Calculated properties

At the harmonic transition-state theory on RPBE//rev-vdW-DF2 level, the decomposition of surface-bound NH2N to surface-bound NH2 and nitrogen adatom on W(110) shows a log10 k_f(200 °C) in s⁻¹ of 9.6, a log10 k_f(300 °C) in s⁻¹ of 10.3, a log10 k_f(400 °C) in s⁻¹ of 10.8 and a log10(k_rev/s⁻¹) at 300 °C, per site at unit coverages of -7.6.
According to harmonic transition-state theory on rev-vdW-DF2, the dissociation of adsorbed AlFI into adsorbed AlI and F on the Al/Rh-terminated RhAl(110) surface (remark: this method missed its lab check on barriers; a pose with a barely broken bond is lower) has a log10 k_f(200 °C) in s⁻¹ of 2.4, a log10 k_f(300 °C) in s⁻¹ of 4.2 and a log10 k_f(400 °C) in s⁻¹ of 5.4.
According to harmonic transition-state theory on RPBE//rev-vdW-DF2, the reaction Ru(Me-amd)2(CO)2* + O* → Ru(Me-amd)(CO)2* + CH3NC(CH3)(O)NCH3* on Ru(10-15) (Me-amd: N,N'-dimethylacetamidinate) (remark: a much lower path may exist; only an estimate, as no saddle converged; further bonds break past the saddle) has a log10 of the forward reaction rate per site in s⁻¹ at unit coverages and 200 °C of -13.6, a log10 of the forward reaction rate per site in s⁻¹ at unit coverages and 300 °C of -8.7, a log10 of the forward reaction rate per site in s⁻¹ at unit coverages and 400 °C of -5.2 and a log10(k_rev/s⁻¹) at 300 °C, per site at unit coverages of -8.3.
At the harmonic transition-state theory on optB88-vdW//rev-vdW-DF2 level, the reaction COH(a) → CO(a) + H(a) on Al-terminated γ-TiAl(110) (remark: the same calculation in rev-vdW-DF2 missed its lab check on barriers) shows a log10 k_f(200 °C) in s⁻¹ of 7.1, a log10 k_f(300 °C) in s⁻¹ of 8.1, a log10 k_f(400 °C) in s⁻¹ of 8.9 and a log10(k_rev/s⁻¹) at 300 °C, per site at unit coverages of -1.1.
At the harmonic transition-state theory on rev-vdW-DF2 level, CHOH(ads) → CH(ads) + OH(ads) on mixed-terminated (Al/Co) CoAl(110) (remark: this method missed its lab check on barriers) shows a log10 k_f(200 °C) in s⁻¹ of 12.8, a log10 k_f(300 °C) in s⁻¹ of 12.9, a log10 k_f(400 °C) in s⁻¹ of 12.9 and a log10(k_rev/s⁻¹) at 300 °C, per site at unit coverages of 1.8.
At the harmonic transition-state theory on optB88-vdW//rev-vdW-DF2 level, the reaction cyclo[C(CCH3)CHCHCHCH]* → cyclo[C(CCH3)CCHCHCH]* + H* on Al/Ni-terminated NiAl(110) (remark: the same calculation in rev-vdW-DF2 missed its lab check on barriers) shows a log10 k_f(200 °C) in s⁻¹ of 7.9, a log10 k_f(300 °C) in s⁻¹ of 8.8, a log10 k_f(400 °C) in s⁻¹ of 9.5 and a log10(k_rev/s⁻¹) at 300 °C, per site at unit coverages of 8.0.
At the harmonic transition-state theory on optB88-vdW//rev-vdW-DF2 level, the reaction RhO* → Rh* + O* on Rh(111) (remark: the same calculation in rev-vdW-DF2 missed its lab check on barriers) shows a log10 k_f(200 °C) in s⁻¹ of 11.7, a log10 k_f(300 °C) in s⁻¹ of 11.9, a log10 k_f(400 °C) in s⁻¹ of 12.1 and a log10(k_rev/s⁻¹) at 300 °C, per site at unit coverages of 9.6.
At the harmonic transition-state theory on r2SCAN+rVV10//rev-vdW-DF2 level, the reaction W(CH3)6* → W(CH2)(CH3)5* + H* on Si-terminated tetragonal WSi2(112) (remark: the same calculation in rev-vdW-DF2 missed its lab check on barriers; only an estimate, as no saddle converged) shows a log10 k_f(200 °C) in s⁻¹ of 6.5, a log10 k_f(300 °C) in s⁻¹ of 7.4, a log10 k_f(400 °C) in s⁻¹ of 8.0, a log10(k_rev/s⁻¹) at 300 °C, per site at unit coverages of -3.6 and a log10 of the reaction probability per incident gas molecule at 300 °C of -4.3.
At the harmonic transition-state theory on r2SCAN+rVV10//rev-vdW-DF2 level, the dissociation of adsorbed Nb(CH3) into adsorbed Nb and adsorbed CH3 on the Si-terminated NbSi2(10-12) surface (remark: the same calculation in rev-vdW-DF2 missed its lab check on barriers; the saddle has no imaginary mode on a rigid slab; an earlier saddle may be higher; the saddle is mainly another motion than the bond's breaking) shows a log10 k_f(200 °C) in s⁻¹ of 4.5, a log10 k_f(300 °C) in s⁻¹ of 5.7 and a log10 k_f(400 °C) in s⁻¹ of 6.6.
According to harmonic transition-state theory on optB88-vdW//rev-vdW-DF2, the reaction Ti(N(CH3)2)(NH)* → Ti(HN(CH3)2)N* on N/Ti-terminated TiN(100) (remark: the same calculation in rev-vdW-DF2 missed its lab check on barriers) has a log10 k_f(200 °C) in s⁻¹ of -8.5, a log10 k_f(300 °C) in s⁻¹ of -4.7, a log10 k_f(400 °C) in s⁻¹ of -2.0 and a common logarithm of the rate constant of the back reaction in s⁻¹ at 300 °C of 6.3.
At the harmonic transition-state theory on optB88-vdW//rev-vdW-DF2 level, the dissociation of adsorbed SiBrCH3 into adsorbed CH3 and SiBr on the Si-terminated Mo3Si(110) surface (remark: the same calculation in rev-vdW-DF2 missed its lab check on barriers) shows a log10 k_f(200 °C) in s⁻¹ of -2.0, a log10 k_f(300 °C) in s⁻¹ of 0.5, a log10 k_f(400 °C) in s⁻¹ of 2.3 and a log10(k_rev/s⁻¹) at 300 °C, per site at unit coverages of 2.7.
According to harmonic transition-state theory on r2SCAN+rVV10//rev-vdW-DF2, cleavage of hydrogen from surface-bound CH2C(CH2)NH2, with CH2C(CH2)NH and H both staying adsorbed, on θ-CuAl2(001) terminated by aluminum (remark: the same calculation in rev-vdW-DF2 missed its lab check on barriers) has a log10 k_f(200 °C) in s⁻¹ of 3.7, a log10 k_f(300 °C) in s⁻¹ of 5.2 and a log10 k_f(400 °C) in s⁻¹ of 6.2.
At the harmonic transition-state theory on rev-vdW-DF2 level, dissociation of adsorbed CH3CH into CH2CH* and H* on Al-terminated RuAl(100) (remark: this method missed its lab check on barriers) shows a log10 k_f(200 °C) in s⁻¹ of 4.8, a log10 k_f(300 °C) in s⁻¹ of 6.2, a log10 k_f(400 °C) in s⁻¹ of 7.2 and a log10(k_rev/s⁻¹) at 300 °C, per site at unit coverages of 6.1.
At the harmonic transition-state theory on RPBE//rev-vdW-DF2 level, the surface reaction Ir(cyclo[CCHCHCHCH])(CH2CHCHCH2)_ads → Ir(CH2CHCHCH2)_ads + cyclo[CCHCHCHCH]_ads on Ir(211) shows a log10 k_f(200 °C) in s⁻¹ of 0.7, a log10 k_f(300 °C) in s⁻¹ of 3.0, a log10 k_f(400 °C) in s⁻¹ of 4.6 and a log10(k_rev/s⁻¹) at 300 °C, per site at unit coverages of 5.9.
At the harmonic transition-state theory on rev-vdW-DF2 level, the dissociation of adsorbed CH2CH into adsorbed C2H2 and H on the Al/Ir-terminated IrAl(110) surface (remark: this method missed its lab check on barriers) shows a log10 k_f(200 °C) in s⁻¹ of 8.6, a log10 k_f(300 °C) in s⁻¹ of 9.4, a log10 k_f(400 °C) in s⁻¹ of 9.9 and a log10(k_rev/s⁻¹) at 300 °C, per site at unit coverages of 3.1.
According to harmonic transition-state theory on r2SCAN+rVV10//rev-vdW-DF2, the reaction SiH3F* → SiH2F* + H* on Si-terminated C54-TiSi2(111) (remark: the same calculation in rev-vdW-DF2 missed its lab check on barriers; DFT didn't follow the whole path; the saddle is mainly another motion than the bond's breaking) has a log10 k_f(200 °C) in s⁻¹ of 10.0, a log10 k_f(300 °C) in s⁻¹ of 10.4, a log10 k_f(400 °C) in s⁻¹ of 10.8, a log10(k_rev/s⁻¹) at 300 °C, per site at unit coverages of 8.6 and a log10 of the reaction probability per incident gas molecule at 300 °C of -1.1.
According to harmonic transition-state theory on rev-vdW-DF2, the reaction COOH* → CO* + OH* on Al-terminated Al3Ti(110) (remark: this method missed its lab check on barriers) has a log10 k_f(200 °C) in s⁻¹ of 10.3, a log10 k_f(300 °C) in s⁻¹ of 10.7, a log10 k_f(400 °C) in s⁻¹ of 11.0 and a log10(k_rev/s⁻¹) at 300 °C, per site at unit coverages of -1.3.
At the harmonic transition-state theory on rev-vdW-DF2 level, the reaction Mo(PhEt)2* → Mo(cyclo[C(CHCH3)CHCHCHCHCH])(PhEt)* + H* on Mo(110) precovered with 4.6 NH per nm² (1.75 nm² cell, PhEt: ethylbenzene) (remark: this method missed its lab check on clean surfaces' barriers; may be too fast, as any rise to the separated fragments isn't counted) shows a log10 k_f(200 °C) in s⁻¹ of 12.3, a log10 k_f(300 °C) in s⁻¹ of 12.4 and a log10 k_f(400 °C) in s⁻¹ of 12.6.
According to harmonic transition-state theory on r2SCAN+rVV10//rev-vdW-DF2, the surface reaction MoO(NH3)Cl(ads) → MoO(HCl)(NH2)(ads) on Mo/N-terminated β-Mo2N(001) (remark: the same calculation in rev-vdW-DF2 missed its lab check on barriers; only an estimate, as no saddle converged) has a log10 k_f(200 °C) in s⁻¹ of -14.1, a log10 k_f(300 °C) in s⁻¹ of -9.1, a log10 k_f(400 °C) in s⁻¹ of -5.5 and a common logarithm of the rate constant of the back reaction in s⁻¹ at 300 °C of 10.1.
According to harmonic transition-state theory on r2SCAN+rVV10//rev-vdW-DF2, the dissociation of adsorbed Hf(NH3) into adsorbed Hf(NH2) and H on the Hf/N-terminated HfN(100) surface (remark: the same calculation in rev-vdW-DF2 missed its lab check on barriers; the program warned about an electronic state; the barrier may be too low, as DFT didn't follow the whole path) has a log10 k_f(200 °C) in s⁻¹ of 10.3, a log10 k_f(300 °C) in s⁻¹ of 10.6, a log10 k_f(400 °C) in s⁻¹ of 10.9 and a log10(k_rev/s⁻¹) at 300 °C, per site at unit coverages of -3.9.
At the harmonic transition-state theory on rev-vdW-DF2 level, CH2NH* → CH2N* + H* on Si-terminated TiSi(210) (b < c < a) (remark: this method missed its lab check on barriers) shows a log10 k_f(200 °C) in s⁻¹ of 6.3, a log10 k_f(300 °C) in s⁻¹ of 7.5, a log10 k_f(400 °C) in s⁻¹ of 8.4, a log10(k_rev/s⁻¹) at 300 °C, per site at unit coverages of 3.4 and a log10 of the reaction probability per incident gas molecule at 300 °C of 0.0.
According to harmonic transition-state theory on RPBE//rev-vdW-DF2, the reaction CH3N* → CH2N* + H* on Al-terminated Al3Ta(110) has a log10 k_f(200 °C) in s⁻¹ of 2.2, a log10 k_f(300 °C) in s⁻¹ of 4.1, a log10 k_f(400 °C) in s⁻¹ of 5.5 and a log10(k_rev/s⁻¹) at 300 °C, per site at unit coverages of 13.1.
According to harmonic transition-state theory on r2SCAN+rVV10//rev-vdW-DF2, hydrogen transfer from adsorbed SiH3OCH(CH2N(CH3)2)(CH3) to the Si-terminated (111) face of NiSi2 (forming SiH2OCH(CH2N(CH3)2)(CH3)* + H*) (remark: the same calculation in rev-vdW-DF2 missed its lab check on barriers; it probably has a faster way to split) has a log10 k_f(200 °C) in s⁻¹ of 4.9, a log10 k_f(300 °C) in s⁻¹ of 6.2, a log10 k_f(400 °C) in s⁻¹ of 7.1, a log10(k_rev/s⁻¹) at 300 °C, per site at unit coverages of -2.8 and a log10 of the reaction probability per incident gas molecule at 300 °C of -3.9.
According to harmonic transition-state theory on optB88-vdW//rev-vdW-DF2, the dissociation of adsorbed SiH3Cl into adsorbed SiH3 and Cl on the Si/Ti-terminated Ti5Si3(0001) surface (remark: the same calculation in rev-vdW-DF2 missed its lab check on barriers; the program warned about an electronic state; an earlier saddle may be higher; it probably has a faster way to split; no saddle, and the path may rise further) has a log10 k_f(200 °C) in s⁻¹ of 12.7, a log10 k_f(300 °C) in s⁻¹ of 12.8, a log10 k_f(400 °C) in s⁻¹ of 12.8, a log10(k_rev/s⁻¹) at 300 °C, per site at unit coverages of -0.1 and a log10 of the reaction probability per incident gas molecule at 300 °C of 0.0.